{"formula": "MnMoPAs", "sg": "P3m1", "xc": "r2SCAN+rVV10", "remark": "not the ground state", "net spin moment [μB/atom]": 0.60}
{"formula": "orthorhombic CoFe3B2", "sg": "Fmm2, orthorhombic", "xc": "PBE", "net spin moment [μB/atom]": 1.12}
{"formula": "NaCuV2O6", "sg": "C2/c", "xc": "PBE+U", "net spin moment [μB/atom]": 0.00}
{"formula": "tetragonal Cr2As", "sg": "P4/nmm, tetragonal", "xc": "LDA", "net spin moment [μB/atom]": 0.00}
{"formula": "monoclinic NiSnNb2O8", "sg": "C2/m, monoclinic", "case": "(001) biaxial strain, ε = -0.5%", "xc": "PBE", "net spin moment [μB/atom]": 0.17}
{"formula": "monoclinic Ta5CrC6", "sg": "C2/m, monoclinic", "xc": "optB88-vdW", "net spin moment [μB/atom]": 0.17}
{"formula": "tetragonal Tl2FeF4", "sg": "P4_122, tetragonal", "xc": "PBE+U", "net spin moment [μB/atom]": 0.00}
{"formula": "W2CoNi", "sg": "P4/mmm", "xc": "PBEsol", "remark": "not the ground state", "net spin moment [μB/atom]": 0.08}